Relaxed structures from a DFT study of a Ga vacancy near the interface of pseudomorphic Al0.25Ga0.75N on GaN(0001)

They can include metastable forms and reference structures, such as a clean host or a free molecule. Learned potentials proposed many of the starting structures, and made any amorphous part.

A periodic cell (Al20Ga139N160, charge +2, net moment 1 μB), relaxed in r2SCAN:
319
Lattice="12.7344 0 0 0 11.0283 0 0 0 25.7721" pbc="T T T"
N 9.532 1.843 0.64
N 3.164 1.83 0.673
N 6.349 1.836 0.707
N 12.714 1.834 0.706
N 1.566 4.589 0.714
N 4.758 4.587 0.712
N 7.937 4.589 0.688
N 11.115 4.584 0.682
N 3.164 7.349 0.72
N 6.355 7.342 0.655
N 9.525 7.343 0.693
N 12.712 7.345 0.665
N 1.575 10.102 0.713
N 4.757 10.1 0.72
N 7.944 10.103 0.715
N 11.12 10.103 0.707
Ga 1.576 0.916 1.346
Ga 4.753 0.917 1.348
Ga 7.95 0.922 1.337
Ga 11.115 0.92 1.334
Ga 3.161 3.663 1.347
Ga 9.529 3.665 1.336
Ga 12.708 3.67 1.347
Ga 1.565 6.43 1.349
Ga 4.765 6.431 1.344
Ga 7.936 6.427 1.342
Ga 11.125 6.425 1.332
Ga 6.352 9.175 1.346
Ga 12.715 9.179 1.345
Ga 6.349 3.671 1.353
Ga 3.164 9.186 1.363
Ga 9.534 9.181 1.352
N 1.581 0.917 3.295
N 4.764 0.917 3.296
N 7.951 0.918 3.288
N 11.126 0.918 3.286
N 3.172 3.671 3.295
N 6.357 3.674 3.298
N 9.537 3.672 3.286
N 12.718 3.674 3.294
N 1.578 6.431 3.296
N 4.767 6.431 3.293
N 7.946 6.429 3.29
N 11.13 6.429 3.284
N 3.172 9.188 3.307
N 6.357 9.182 3.295
N 9.539 9.183 3.297
N 12.722 9.185 3.294
Ga 3.172 1.835 3.938
Ga 6.358 1.835 3.934
Ga 9.54 1.836 3.935
Ga 12.721 1.835 3.931
Ga 1.579 4.592 3.933
Ga 4.764 4.593 3.935
Ga 7.949 4.592 3.936
Ga 11.129 4.593 3.932
Ga 3.173 7.348 3.937
Ga 6.357 7.348 3.941
Ga 9.54 7.346 3.933
Ga 12.721 7.348 3.935
Ga 1.579 10.107 3.937
Ga 4.767 10.106 3.937
Ga 7.949 10.107 3.932
Ga 11.131 10.107 3.931
N 3.181 1.837 5.89
N 6.364 1.838 5.888
N 9.546 1.839 5.887
N 12.73 1.837 5.885
N 1.588 4.594 5.887
N 4.772 4.595 5.89
N 7.955 4.595 5.889
N 11.137 4.595 5.886
N 3.181 7.351 5.89
N 6.365 7.351 5.893
N 9.546 7.35 5.888
N 12.729 7.351 5.888
N 1.588 10.109 5.889
N 4.774 10.109 5.891
N 7.955 10.109 5.887
N 11.138 10.109 5.886
Ga 1.589 0.919 6.523
Ga 4.773 0.919 6.525
Ga 7.955 0.919 6.522
Ga 11.14 0.919 6.521
Ga 3.18 3.676 6.524
Ga 6.364 3.676 6.526
Ga 9.547 3.676 6.524
Ga 12.731 3.675 6.521
Ga 1.589 6.432 6.522
Ga 4.773 6.432 6.527
Ga 7.956 6.432 6.527
Ga 11.138 6.433 6.524
Ga 3.181 9.19 6.525
Ga 6.364 9.19 6.527
Ga 9.547 9.19 6.523
Ga 12.731 9.191 6.521
N 1.598 0.922 8.48
N 4.78 0.922 8.482
N 7.962 0.921 8.479
N 11.146 0.922 8.477
N 0.006 3.678 8.48
N 3.189 3.678 8.481
N 6.372 3.679 8.487
N 9.553 3.678 8.483
N 1.598 6.435 8.479
N 4.781 6.435 8.486
N 7.962 6.435 8.488
N 11.145 6.436 8.482
N 0.005 9.193 8.477
N 3.189 9.193 8.485
N 6.37 9.191 8.487
N 9.553 9.191 8.485
Ga 0.006 1.839 9.109
Ga 3.189 1.841 9.114
Ga 6.371 1.838 9.113
Ga 9.555 1.838 9.108
Ga 1.6 4.597 9.111
Ga 4.778 4.597 9.114
Ga 7.964 4.598 9.116
Ga 11.149 4.596 9.107
Ga 0.007 7.356 9.104
Ga 3.188 7.354 9.113
Ga 6.371 7.354 9.117
Ga 9.555 7.353 9.114
Ga 1.596 10.114 9.111
Ga 4.78 10.115 9.115
Ga 7.962 10.114 9.112
Ga 11.15 10.113 9.107
N 0.014 1.839 11.069
N 3.199 1.844 11.076
N 6.378 1.841 11.076
N 9.56 1.838 11.068
N 1.611 4.6 11.074
N 4.786 4.6 11.078
N 7.973 4.602 11.088
N 11.156 4.598 11.068
N 0.015 7.358 11.063
N 3.197 7.356 11.077
N 6.379 7.356 11.088
N 9.559 7.354 11.087
N 1.603 10.116 11.073
N 4.788 10.121 11.08
N 7.965 10.12 11.077
N 11.158 10.115 11.068
Ga 1.607 0.925 11.704
Ga 4.789 0.93 11.716
Ga 7.968 0.93 11.711
Ga 11.156 0.925 11.699
Ga 0.018 3.678 11.687
Ga 3.199 3.679 11.712
Ga 6.374 3.677 11.692
Ga 9.571 3.673 11.692
Ga 1.604 6.438 11.699
Ga 4.782 6.433 11.706
Ga 7.969 6.437 11.708
Ga 11.166 6.435 11.687
Ga 0.014 9.194 11.698
Ga 3.195 9.198 11.694
Ga 6.376 9.202 11.701
Ga 9.563 9.206 11.681
N 0.026 3.681 13.639
N 9.567 9.213 13.642
N 1.646 0.946 13.672
N 11.134 0.943 13.664
N 4.772 0.954 13.693
N 7.997 0.951 13.685
N 9.581 3.637 13.66
N 3.214 3.65 13.686
N 6.382 3.679 13.654
N 4.816 6.448 13.684
N 1.582 6.456 13.667
N 7.947 6.455 13.727
N 11.204 6.455 13.658
N 0.019 9.162 13.666
N 3.204 9.201 13.652
N 6.379 9.17 13.676
Ga 7.989 4.549 14.241
Al 6.353 7.376 14.231
Ga 9.611 7.382 14.213
Ga 0.021 1.845 14.276
Al 3.203 1.847 14.276
Al 9.575 1.836 14.268
Ga 6.386 1.859 14.319
Ga 1.614 4.6 14.276
Ga 4.804 4.593 14.308
Ga 11.172 4.594 14.27
Al 0.029 7.361 14.256
Ga 3.193 7.364 14.274
Ga 1.608 10.12 14.276
Ga 4.787 10.128 14.285
Ga 7.973 10.126 14.277
Ga 11.17 10.123 14.273
N 3.21 1.847 16.177
N 9.571 1.833 16.153
N 0.021 1.877 16.237
N 1.598 4.582 16.238
N 7.983 4.574 16.25
N 11.211 4.586 16.219
N 0.026 7.36 16.155
N 3.205 7.403 16.241
N 6.372 7.366 16.177
N 9.593 7.404 16.234
N 1.641 10.1 16.24
N 8.003 10.1 16.248
N 11.13 10.09 16.237
N 6.402 1.939 16.318
N 4.867 4.579 16.301
N 4.77 10.115 16.257
Ga 7.995 6.433 16.401
Ga 1.616 0.93 16.841
Ga 11.157 0.929 16.835
Al 0.03 3.678 16.834
Ga 3.21 3.672 16.846
Ga 1.606 6.437 16.825
Ga 4.774 6.438 16.836
Ga 11.194 6.422 16.808
Ga 0.022 9.189 16.832
Al 3.2 9.209 16.834
Ga 6.385 9.21 16.836
Al 9.569 9.21 16.818
Ga 7.996 0.941 16.851
Ga 4.798 0.955 16.857
Al 6.452 3.742 16.939
Ga 9.617 3.654 16.903
N 0.051 3.677 18.723
N 3.2 9.209 18.733
N 9.544 9.175 18.721
N 1.647 0.941 18.8
N 8.008 0.92 18.809
N 11.14 0.897 18.792
N 4.793 0.99 18.821
N 9.697 3.542 18.761
N 3.215 3.638 18.807
N 1.574 6.441 18.788
N 11.217 6.435 18.772
N 4.764 6.451 18.797
N 0.019 9.134 18.797
N 6.381 9.134 18.802
N 6.517 3.837 18.985
Ga 0.01 1.849 19.392
Al 3.194 1.844 19.419
Al 9.583 1.839 19.377
Ga 11.139 4.539 19.375
Ga 1.597 4.582 19.411
Al 0.05 7.342 19.401
Ga 3.131 7.386 19.414
Ga 1.601 10.12 19.409
Ga 7.969 10.108 19.428
Ga 11.187 10.122 19.41
Ga 4.758 10.158 19.416
Ga 6.44 1.854 19.474
Ga 4.729 4.622 19.47
Al 6.083 7.468 19.52
Ga 9.864 7.495 19.496
N 7.403 4.789 19.674
N 7.691 4.561 21.075
N 3.162 1.829 21.303
N 9.525 1.802 21.272
N 11.141 4.57 21.339
N 12.709 7.341 21.284
N 6.318 7.359 21.313
N 9.515 7.361 21.339
N 6.339 1.84 21.399
N 12.713 1.865 21.352
N 1.523 4.571 21.363
N 4.728 4.577 21.396
N 3.155 7.389 21.364
N 1.605 10.082 21.362
N 4.723 10.079 21.363
N 7.972 10.074 21.369
N 11.087 10.064 21.357
Ga 9.516 3.638 21.841
Ga 7.896 6.41 21.911
Ga 1.572 0.914 21.977
Ga 4.73 0.904 21.997
Ga 7.954 0.91 21.991
Ga 11.121 0.911 21.968
Ga 3.118 3.65 22.001
Al 6.25 3.627 21.97
Al 12.701 3.66 21.965
Ga 1.558 6.424 21.985
Ga 4.717 6.421 22.021
Ga 11.151 6.398 21.986
Al 3.157 9.187 21.984
Ga 6.346 9.207 22.009
Al 9.525 9.194 21.991
Ga 12.72 9.171 21.98
N 9.491 3.639 23.823
N 6.337 3.671 23.839
N 1.601 0.931 23.925
N 4.714 0.928 23.937
N 7.969 0.924 23.928
N 11.082 0.93 23.914
N 3.149 3.626 23.941
N 12.701 3.667 23.852
N 1.532 6.446 23.928
N 4.78 6.447 23.943
N 7.895 6.427 23.855
N 11.151 6.446 23.916
N 6.346 9.142 23.936
N 12.712 9.141 23.924
N 3.162 9.183 23.867
N 9.526 9.174 23.861
Ga 6.344 1.831 24.538
Al 9.523 1.84 24.515
Ga 12.709 1.835 24.534
Ga 1.551 4.585 24.545
Ga 4.746 4.582 24.547
Ga 7.925 4.579 24.519
Ga 11.103 4.575 24.505
Al 6.346 7.339 24.538
Ga 9.522 7.339 24.523
Al 12.711 7.346 24.549
Ga 1.572 10.102 24.543
Ga 11.118 10.1 24.538
Al 3.155 1.827 24.557
Ga 3.151 7.356 24.554
Ga 4.745 10.098 24.555
Ga 7.944 10.098 24.551

A periodic cell (Al20Ga139N160, charge +1, net moment 2 μB), relaxed in r2SCAN:
319
Lattice="12.7344 0 0 0 11.0283 0 0 0 25.7721" pbc="T T T"
N 0 1.836 0.714
N 3.184 1.834 0.669
N 6.367 1.835 0.715
N 9.551 1.831 0.67
N 1.591 4.589 0.716
N 4.777 4.591 0.714
N 7.956 4.589 0.7
N 11.145 4.589 0.715
N 6.365 7.348 0.667
N 9.548 7.348 0.715
N 12.732 7.348 0.673
N 3.181 7.351 0.716
N 1.591 10.105 0.716
N 4.773 10.104 0.717
N 7.958 10.102 0.716
N 11.139 10.103 0.717
Ga 1.596 0.919 1.346
Ga 4.769 0.918 1.348
Ga 7.964 0.917 1.347
Ga 11.138 0.917 1.346
Ga 3.183 3.666 1.347
Ga 9.549 3.666 1.34
Ga 1.585 6.431 1.347
Ga 4.778 6.433 1.346
Ga 7.951 6.428 1.342
Ga 11.146 6.431 1.346
Ga -0.001 9.18 1.348
Ga 6.365 9.178 1.349
Ga 0 3.671 1.358
Ga 6.369 3.674 1.353
Ga 3.181 9.187 1.359
Ga 9.55 9.185 1.359
N 1.593 0.917 3.296
N 4.773 0.917 3.297
N 7.96 0.917 3.296
N 11.14 0.917 3.296
N -0.001 3.673 3.304
N 3.183 3.671 3.296
N 6.367 3.673 3.3
N 9.549 3.671 3.292
N 1.589 6.431 3.296
N 4.776 6.431 3.296
N 7.955 6.43 3.293
N 11.143 6.431 3.296
N -0.001 9.185 3.297
N 3.182 9.188 3.304
N 6.366 9.185 3.297
N 9.549 9.187 3.303
Ga 0 1.834 3.937
Ga 3.183 1.835 3.94
Ga 6.367 1.835 3.936
Ga 9.55 1.835 3.938
Ga 1.592 4.593 3.936
Ga 4.774 4.593 3.936
Ga 7.959 4.592 3.935
Ga 11.14 4.592 3.935
Ga -0.001 7.349 3.94
Ga 3.182 7.349 3.937
Ga 6.366 7.349 3.94
Ga 9.549 7.348 3.936
Ga 1.59 10.107 3.938
Ga 4.775 10.107 3.938
Ga 7.957 10.106 3.937
Ga 11.142 10.107 3.937
N 0 1.835 5.888
N 3.183 1.836 5.891
N 6.367 1.836 5.888
N 9.55 1.836 5.889
N 1.592 4.594 5.888
N 4.775 4.594 5.888
N 7.959 4.594 5.888
N 11.142 4.593 5.887
N -0.001 7.351 5.89
N 3.182 7.351 5.889
N 6.366 7.351 5.891
N 9.549 7.351 5.888
N 1.591 10.108 5.89
N 4.775 10.108 5.889
N 7.958 10.108 5.888
N 11.142 10.107 5.889
Ga 1.591 0.918 6.527
Ga 4.775 0.918 6.526
Ga 7.958 0.917 6.525
Ga 11.143 0.917 6.525
Ga 0 3.674 6.524
Ga 3.183 3.675 6.525
Ga 6.367 3.674 6.525
Ga 9.55 3.674 6.525
Ga 1.591 6.432 6.526
Ga 4.773 6.432 6.525
Ga 7.958 6.431 6.525
Ga 11.141 6.432 6.523
Ga -0.001 9.189 6.527
Ga 3.183 9.19 6.527
Ga 6.366 9.19 6.527
Ga 9.549 9.189 6.526
N 1.592 0.919 8.481
N 4.775 0.919 8.48
N 7.957 0.917 8.478
N 11.143 0.917 8.479
N 0.001 3.675 8.479
N 3.183 3.675 8.479
N 6.366 3.675 8.48
N 9.552 3.674 8.479
N 1.59 6.433 8.479
N 4.773 6.434 8.478
N 7.958 6.434 8.478
N 11.141 6.434 8.476
N -0.001 9.19 8.481
N 3.183 9.192 8.483
N 6.366 9.193 8.481
N 9.549 9.191 8.482
Ga 0 1.837 9.114
Ga 3.184 1.838 9.115
Ga 6.367 1.835 9.113
Ga 9.55 1.834 9.108
Ga 1.593 4.596 9.113
Ga 4.773 4.596 9.111
Ga 7.96 4.595 9.11
Ga 11.144 4.597 9.108
Ga 3.181 7.353 9.113
Ga 6.365 7.354 9.108
Ga 9.551 7.352 9.111
Ga 12.732 7.352 9.113
Ga 1.589 10.111 9.116
Ga 4.776 10.112 9.117
Ga 7.958 10.11 9.118
Ga 11.142 10.109 9.117
N 0 1.836 11.071
N 3.187 1.838 11.072
N 6.368 1.835 11.071
N 9.551 1.829 11.061
N 1.596 4.598 11.069
N 4.771 4.599 11.067
N 7.964 4.596 11.068
N 11.147 4.601 11.063
N 3.179 7.355 11.07
N 6.363 7.357 11.061
N 9.551 7.353 11.068
N 12.731 7.353 11.068
N 1.587 10.114 11.073
N 4.777 10.117 11.077
N 7.957 10.113 11.079
N 11.142 10.108 11.075
Ga 1.593 0.923 11.708
Ga 4.778 0.925 11.716
Ga 7.959 0.923 11.712
Ga 11.143 0.918 11.706
Ga 0.003 3.677 11.693
Ga 3.183 3.676 11.704
Ga 6.364 3.676 11.683
Ga 9.563 3.668 11.683
Ga 1.587 6.435 11.703
Ga 4.772 6.439 11.697
Ga 7.955 6.44 11.69
Ga 11.14 6.435 11.706
Ga 3.181 9.196 11.695
Ga 6.365 9.192 11.706
Ga 9.55 9.189 11.701
Ga 12.733 9.189 11.707
N 9.577 3.625 13.631
N 0.007 3.676 13.642
N 6.365 3.683 13.633
N 7.921 6.457 13.649
N 3.182 9.203 13.646
N 1.627 0.943 13.672
N 4.756 0.948 13.69
N 7.983 0.944 13.684
N 11.116 0.93 13.669
N 3.186 3.644 13.668
N 1.553 6.453 13.666
N 4.795 6.461 13.657
N 11.162 6.453 13.674
N 6.364 9.159 13.671
N 9.545 9.186 13.66
N 12.732 9.156 13.67
Ga 7.992 4.585 14.204
Ga 0 1.841 14.282
Al 3.185 1.845 14.272
Al 9.559 1.838 14.266
Ga 6.373 1.865 14.3
Ga 1.594 4.597 14.28
Ga 4.774 4.609 14.264
Ga 11.148 4.589 14.277
Ga 9.534 7.343 14.284
Ga 3.171 7.363 14.269
Al 6.357 7.352 14.254
Al 12.727 7.354 14.265
Ga 1.586 10.117 14.279
Ga 4.775 10.114 14.283
Ga 7.954 10.112 14.282
Ga 11.141 10.107 14.284
N 8.008 4.55 16.116
N 3.193 1.846 16.174
N 9.559 1.825 16.157
N 0 1.873 16.243
N 1.576 4.578 16.242
N 4.813 4.605 16.226
N 11.193 4.575 16.229
N 6.347 7.345 16.152
N 3.154 7.414 16.224
N 12.719 7.354 16.163
N 1.61 10.105 16.24
N 11.1 10.076 16.248
N 6.381 1.944 16.314
N 9.511 7.358 16.28
N 4.749 10.105 16.253
N 7.981 10.094 16.252
Ga 1.598 0.934 16.842
Ga 4.783 0.944 16.829
Ga 7.979 0.934 16.828
Ga 11.136 0.918 16.843
Al 0.01 3.677 16.842
Ga 3.206 3.682 16.833
Al 6.445 3.803 16.772
Ga 7.915 6.343 16.784
Ga 1.574 6.439 16.83
Ga 11.142 6.418 16.818
Ga 4.736 6.465 16.838
Al 3.168 9.209 16.828
Ga 6.365 9.166 16.828
Al 9.537 9.173 16.822
Ga 12.73 9.182 16.838
Ga 9.571 3.661 16.883
N 6.562 4.628 18.533
N 7.212 5.848 18.592
N 0.046 3.679 18.734
N 9.542 9.149 18.731
N 3.149 9.232 18.725
N 4.766 0.937 18.805
N 8.017 0.894 18.803
N 11.125 0.901 18.805
N 1.641 0.961 18.803
N 9.68 3.547 18.766
N 3.259 3.649 18.8
N 1.523 6.443 18.791
N 11.191 6.424 18.789
N 4.613 6.55 18.797
N 0.002 9.14 18.806
N 6.377 9.084 18.801
Ga 0.003 1.854 19.399
Al 3.198 1.856 19.413
Al 9.576 1.85 19.409
Ga 11.132 4.54 19.402
Ga 1.612 4.59 19.403
Ga 4.769 4.725 19.416
Al 0.014 7.342 19.408
Al 6.205 7.284 19.409
Ga 3.071 7.416 19.425
Ga 7.964 10.037 19.422
Ga 1.58 10.14 19.411
Ga 4.753 10.053 19.405
Ga 11.167 10.114 19.416
Ga 6.408 1.55 19.513
Ga 9.8 7.442 19.5
N 3.188 1.837 21.298
N 9.561 1.813 21.302
N 6.351 7.341 21.281
N 12.721 7.344 21.297
N 0.001 1.87 21.362
N 6.369 1.861 21.369
N 1.57 4.574 21.362
N 4.807 4.583 21.358
N 11.193 4.568 21.366
N 3.157 7.4 21.382
N 9.544 7.38 21.367
N 1.615 10.093 21.368
N 4.738 10.082 21.359
N 7.985 10.079 21.37
N 11.104 10.072 21.368
N 7.942 4.557 21.583
Ga 1.593 0.923 21.977
Ga 4.739 0.905 21.995
Ga 8 0.912 22.003
Ga 11.149 0.912 21.979
Ga 9.587 3.643 21.956
Al 0.012 3.668 21.972
Ga 3.182 3.668 21.976
Al 6.339 3.666 21.969
Ga 1.575 6.428 21.988
Ga 4.756 6.441 21.989
Ga 7.931 6.436 21.959
Ga 11.166 6.401 21.999
Ga 0 9.173 21.983
Al 3.167 9.193 21.987
Ga 6.357 9.171 21.98
Al 9.546 9.199 21.996
N 1.628 0.936 23.929
N 4.74 0.932 23.932
N 7.993 0.93 23.937
N 11.111 0.928 23.93
N 3.185 3.632 23.926
N 9.562 3.622 23.93
N 0.005 3.67 23.863
N 6.355 3.663 23.861
N 1.551 6.447 23.935
N 11.173 6.447 23.936
N 4.803 6.451 23.931
N 7.92 6.456 23.919
N -0.001 9.143 23.932
N 6.362 9.143 23.926
N 3.18 9.191 23.871
N 9.548 9.182 23.871
Ga 0.001 1.839 24.54
Al 3.181 1.836 24.55
Ga 6.367 1.835 24.546
Ga 1.587 4.586 24.542
Ga 4.774 4.59 24.543
Ga 7.959 4.583 24.519
Ga 11.151 4.58 24.542
Al 6.362 7.347 24.549
Ga 9.547 7.349 24.545
Ga 3.175 7.356 24.543
Ga 1.592 10.106 24.543
Ga 4.768 10.099 24.547
Ga 7.958 10.096 24.547
Ga 11.141 10.101 24.545
Al 9.558 1.83 24.551
Al 12.732 7.348 24.554

A periodic cell (Al20Ga139N160, charge -3), relaxed in r2SCAN:
319
Lattice="12.7344 0 0 0 11.0283 0 0 0 25.7721" pbc="T T T"
N 3.179 1.837 0.673
N 6.363 1.83 0.724
N 9.549 1.828 0.675
N 12.732 1.839 0.717
N 1.586 4.593 0.719
N 4.766 4.596 0.725
N 7.953 4.592 0.668
N 11.147 4.596 0.719
N -0.001 7.352 0.673
N 3.177 7.354 0.719
N 6.356 7.355 0.675
N 9.554 7.356 0.719
N 1.59 10.108 0.718
N 4.768 10.107 0.719
N 7.958 10.104 0.716
N 11.14 10.106 0.718
Ga 1.593 0.922 1.328
Ga 4.767 0.92 1.329
Ga 7.961 0.918 1.325
Ga 11.134 0.92 1.327
Ga 3.18 3.67 1.329
Ga 6.376 3.681 1.311
Ga 9.536 3.676 1.296
Ga 12.728 3.676 1.339
Ga 1.583 6.434 1.328
Ga 4.776 6.436 1.328
Ga 7.951 6.421 1.295
Ga 11.143 6.434 1.325
Ga 3.18 9.189 1.341
Ga 6.364 9.183 1.326
Ga 9.547 9.187 1.337
Ga 12.731 9.183 1.328
N 1.591 0.918 3.294
N 4.768 0.918 3.295
N 7.958 0.918 3.293
N 11.139 0.918 3.293
N 3.179 3.672 3.296
N 6.365 3.676 3.287
N 9.547 3.673 3.278
N 12.732 3.674 3.302
N 1.587 6.433 3.295
N 4.772 6.434 3.295
N 7.954 6.432 3.278
N 11.143 6.434 3.293
N 3.18 9.189 3.302
N 6.364 9.188 3.293
N 9.548 9.19 3.3
N 12.732 9.187 3.294
Ga 3.18 1.837 3.928
Ga 6.365 1.84 3.914
Ga 9.548 1.841 3.918
Ga 12.731 1.836 3.923
Ga 1.589 4.594 3.924
Ga 4.775 4.593 3.915
Ga 7.957 4.595 3.909
Ga 11.135 4.593 3.914
Ga 3.181 7.35 3.924
Ga 6.368 7.349 3.918
Ga 9.545 7.348 3.914
Ga 12.731 7.351 3.927
Ga 1.588 10.108 3.924
Ga 4.774 10.108 3.923
Ga 7.956 10.109 3.921
Ga 11.14 10.109 3.922
N 3.181 1.837 5.885
N 6.364 1.837 5.877
N 9.549 1.838 5.879
N 12.733 1.837 5.883
N 1.59 4.595 5.883
N 4.773 4.594 5.878
N 7.957 4.594 5.874
N 11.14 4.594 5.877
N 3.181 7.352 5.883
N 6.366 7.351 5.879
N 9.548 7.351 5.877
N 12.732 7.352 5.885
N 1.589 10.109 5.883
N 4.773 10.108 5.882
N 7.957 10.108 5.881
N 11.141 10.108 5.882
Ga 1.589 0.918 6.521
Ga 4.774 0.918 6.518
Ga 7.956 0.919 6.514
Ga 11.14 0.918 6.518
Ga 3.182 3.676 6.518
Ga 6.366 3.676 6.514
Ga 9.548 3.676 6.514
Ga 12.731 3.676 6.518
Ga 1.59 6.432 6.52
Ga 4.774 6.432 6.516
Ga 7.957 6.431 6.513
Ga 11.139 6.431 6.515
Ga 3.181 9.19 6.52
Ga 6.365 9.189 6.516
Ga 9.548 9.188 6.516
Ga 12.732 9.19 6.52
N 1.59 0.918 8.473
N 4.774 0.918 8.47
N 7.957 0.919 8.467
N 11.141 0.918 8.47
N 3.182 3.676 8.47
N 6.365 3.676 8.469
N 9.549 3.676 8.466
N 12.733 3.675 8.472
N 1.59 6.433 8.472
N 4.773 6.433 8.468
N 7.957 6.433 8.466
N 11.141 6.433 8.468
N -0.001 9.191 8.473
N 3.181 9.191 8.475
N 6.365 9.19 8.468
N 9.55 9.19 8.47
Ga 3.182 1.838 9.115
Ga 6.366 1.837 9.115
Ga 9.549 1.838 9.112
Ga 12.732 1.836 9.118
Ga 1.591 4.595 9.117
Ga 4.773 4.595 9.115
Ga 7.959 4.595 9.113
Ga 11.139 4.595 9.115
Ga 3.182 7.351 9.117
Ga 6.366 7.352 9.112
Ga 9.549 7.35 9.115
Ga 12.732 7.352 9.115
Ga 1.589 10.11 9.121
Ga 4.775 10.11 9.117
Ga 7.956 10.109 9.114
Ga 11.142 10.11 9.117
N 0 1.835 11.065
N 3.182 1.838 11.059
N 6.366 1.834 11.06
N 9.551 1.837 11.055
N 1.593 4.597 11.064
N 4.772 4.596 11.06
N 7.961 4.596 11.057
N 11.14 4.596 11.061
N 9.55 7.35 11.06
N 0 7.353 11.059
N 3.181 7.351 11.063
N 6.367 7.353 11.054
N 1.589 10.112 11.069
N 4.776 10.11 11.064
N 7.956 10.109 11.059
N 11.144 10.11 11.064
Ga 1.593 0.922 11.724
Ga 4.773 0.92 11.72
Ga 7.96 0.918 11.716
Ga 11.139 0.92 11.72
Ga 3.183 3.675 11.719
Ga 6.368 3.676 11.706
Ga 9.548 3.675 11.719
Ga 12.732 3.677 11.71
Ga 1.589 6.434 11.721
Ga 4.777 6.435 11.715
Ga 7.957 6.432 11.718
Ga 11.142 6.434 11.717
Ga 3.184 9.191 11.711
Ga 6.367 9.188 11.719
Ga 9.549 9.189 11.708
Ga 12.732 9.189 11.722
N 0 3.676 13.641
N 6.367 3.676 13.633
N 3.183 9.192 13.646
N 9.55 9.191 13.639
N 1.623 0.94 13.672
N 4.741 0.937 13.663
N 7.991 0.933 13.655
N 11.113 0.937 13.664
N 3.182 3.639 13.662
N 9.55 3.639 13.657
N 1.561 6.451 13.667
N 4.804 6.454 13.654
N 7.927 6.451 13.656
N 11.175 6.453 13.657
N 0 9.155 13.668
N 6.366 9.156 13.662
Al 3.187 1.841 14.294
Ga 6.371 1.839 14.301
Al 9.547 1.84 14.289
Ga 12.73 1.842 14.31
Ga 1.591 4.593 14.309
Ga 4.779 4.597 14.3
Ga 7.959 4.596 14.32
Ga 11.138 4.596 14.308
Ga 9.549 7.35 14.307
Ga 3.187 7.352 14.306
Al 6.368 7.35 14.288
Al 12.732 7.351 14.289
Ga 1.592 10.111 14.307
Ga 4.778 10.111 14.311
Ga 7.959 10.108 14.31
Ga 11.137 10.11 14.308
N 3.188 1.844 16.176
N 9.546 1.826 16.155
N 6.374 1.862 16.224
N 1.563 4.577 16.247
N 4.801 4.588 16.223
N 7.926 4.575 16.237
N 11.178 4.585 16.229
N 0.005 7.356 16.169
N 3.18 7.392 16.246
N 6.356 7.352 16.153
N 9.561 7.386 16.229
N 4.743 10.094 16.249
N 7.989 10.081 16.249
N 11.112 10.091 16.247
N 12.731 1.878 16.252
N 1.622 10.098 16.25
Ga 1.6 0.934 16.87
Ga 4.784 0.935 16.885
Ga 7.968 0.925 16.87
Ga 11.118 0.932 16.88
Ga 3.202 3.679 16.886
Al 6.373 3.677 16.9
Ga 9.531 3.674 16.934
Al 12.722 3.686 16.871
Ga 1.585 6.436 16.866
Ga 4.793 6.434 16.867
Ga 7.949 6.417 16.933
Ga 11.14 6.432 16.866
Al 3.186 9.193 16.861
Ga 6.368 9.164 16.879
Al 9.548 9.175 16.871
Ga 12.73 9.183 16.866
N 6.204 3.578 18.679
N 0.03 3.69 18.749
N 3.171 9.184 18.747
N 1.624 0.941 18.82
N 4.722 0.917 18.825
N 7.995 0.924 18.814
N 11.134 0.901 18.824
N 9.717 3.53 18.765
N 3.16 3.652 18.827
N 1.559 6.457 18.816
N 4.799 6.461 18.813
N 11.185 6.458 18.81
N 7.918 6.65 18.765
N 0.012 9.143 18.816
N 6.333 9.182 18.824
N 9.577 9.212 18.75
Al 3.192 1.854 19.411
Ga 6.385 1.896 19.408
Al 9.556 1.858 19.404
Ga 12.721 1.863 19.406
Ga 1.587 4.593 19.42
Ga 4.842 4.579 19.41
Ga 11.101 4.577 19.401
Al 6.391 7.346 19.405
Ga 9.514 7.33 19.401
Al 12.728 7.343 19.416
Ga 3.19 7.351 19.416
Ga 1.597 10.109 19.415
Ga 4.757 10.115 19.421
Ga 7.965 10.097 19.405
Ga 11.144 10.097 19.421
N 3.18 1.841 21.311
N 9.556 1.821 21.31
N 0.002 7.352 21.311
N 6.355 7.364 21.311
N 0.001 1.879 21.38
N 6.362 1.865 21.387
N 1.558 4.58 21.388
N 4.799 4.579 21.388
N 11.186 4.58 21.378
N 3.179 7.391 21.384
N 9.56 7.399 21.378
N 1.623 10.091 21.382
N 4.731 10.09 21.39
N 7.99 10.087 21.38
N 11.117 10.086 21.389
N 7.922 4.574 21.665
Ga 9.522 3.685 21.914
Ga 7.954 6.405 21.915
Ga 1.596 0.928 21.965
Ga 4.774 0.926 21.965
Ga 7.964 0.929 21.96
Ga 11.131 0.925 21.966
Ga 3.189 3.677 21.966
Al 6.386 3.685 21.961
Al 12.726 3.682 21.968
Ga 1.584 6.436 21.971
Ga 4.792 6.431 21.965
Ga 11.134 6.429 21.959
Al 3.182 9.188 21.975
Ga 6.366 9.179 21.964
Al 9.549 9.183 21.966
Ga 12.732 9.179 21.971
N 1.623 0.936 23.938
N 4.727 0.931 23.941
N 7.991 0.937 23.941
N 11.113 0.931 23.94
N 3.17 3.634 23.942
N 6.316 3.647 23.901
N 0.003 3.674 23.875
N 1.554 6.452 23.942
N 4.805 6.453 23.943
N 11.177 6.453 23.939
N 0.001 9.146 23.942
N 3.176 9.186 23.878
N 6.358 9.158 23.941
N 9.552 9.196 23.874
N 9.584 3.612 23.952
N 7.92 6.495 23.952
Ga 7.953 4.592 24.387
Al 3.18 1.838 24.533
Ga 6.359 1.835 24.525
Al 9.553 1.838 24.531
Ga 12.73 1.843 24.52
Ga 1.583 4.59 24.523
Ga 4.77 4.588 24.527
Ga 11.138 4.587 24.517
Al 12.728 7.347 24.535
Ga 3.183 7.351 24.524
Al 6.369 7.356 24.533
Ga 9.542 7.355 24.516
Ga 1.591 10.106 24.524
Ga 4.767 10.107 24.522
Ga 7.96 10.108 24.517
Ga 11.137 10.105 24.521
